Computed values

an antiparallel bilayer of HfS2 on H-MoTe2 in AbA BaC stacking, sites lettered from the bottom, anions in capitals, strained to a common lattice / LDA (remark: not checked against measurements; rough, as the gap is nearly or fully closed) / interlayer spacing between the facing atomic planes: 3.126 Å / electrostatic potential step (vacuum above minus below): -338.9 mV / interlayer shear mode of rigid layers: 12.8 cm-1 / interlayer breathing mode of rigid layers: 29.9 cm-1
parallel bilayer of CdI2-type ZnCl2 on H-MoTe2 in AbA BcA stacking, sites lettered from the bottom, anions in capitals, strained to a common lattice / r2SCAN+rVV10 (remark: not checked against measurements) / interlayer spacing between the facing atomic planes: 3.426 Å / electrostatic potential step (vacuum above minus below): 122.6 mV / interlayer breathing mode of rigid layers: 29.9 cm-1 / electron transfer from the lower layer to the upper: -2.50 ×10¹² cm⁻²
vdW heterojunction of 1L SnSe2 on 1L HfSe2 with antiparallel AbC-AcB stacking order, sites lettered from the bottom, anions in capitals, strained to a common lattice / rev-vdW-DF2 (remark: not checked against measurements; sensitive to the choice of valence shells) / interlayer spacing between the facing atomic planes: 3.036 Å
antiparallel-stacked heterobilayer of HfS2 atop GaS with the stacking sequence AbbA BaC, sites lettered from the bottom, anions in capitals, strained to a common lattice / r2SCAN+rVV10 (remark: not checked against measurements) / interlayer spacing between the facing atomic planes: 3.174 Å / electrostatic potential step (vacuum above minus below): -8.8 mV / interlayer shear mode of rigid layers: 13.1 cm-1 / interlayer breathing mode of rigid layers: 30.6 cm-1 / electron transfer from the lower layer to the upper: 0.33 ×10¹² cm⁻²
antiparallel-stacked SnS2 bilayer in the AbC AcB configuration, at -4% biaxial strain, sites lettered from the bottom, anions in capitals / rev-vdW-DF2 (remark: not checked against measurements; sensitive to the choice of valence shells) / interlayer spacing between the facing atomic planes: 3.017 Å
antiparallel-stacked HfS2 bilayer in the AbC AcB configuration, under a vertical pressure of 2 GPa, sites lettered from the bottom, anions in capitals / rev-vdW-DF2 (remark: not checked against measurements; sensitive to the choice of valence shells) / interlayer spacing between the facing atomic planes: 2.800 Å
bilayer heterostructure of H-WSTe atop WSe2 (stacking sequence AbA BaB, Te-W-S with Te at the interface), sites lettered from the bottom, anions in capitals, strained to a common lattice / r2SCAN+rVV10 (remark: not checked against measurements) / interlayer spacing between the facing atomic planes: 3.433 Å / electrostatic potential step (vacuum above minus below): -1382.3 mV / interlayer shear mode of rigid layers: 15.8 cm-1 / interlayer breathing mode of rigid layers: 25.3 cm-1 / electron transfer from the lower layer to the upper: -3.15 ×10¹² cm⁻²
AbA BcB-stacked WSe2 bilayer at 0° twist, at +2% biaxial strain, sites lettered from the bottom, anions in capitals / rev-vdW-DF2 (remark: not checked against measurements; sensitive to the choice of valence shells) / interlayer spacing between the facing atomic planes: 3.151 Å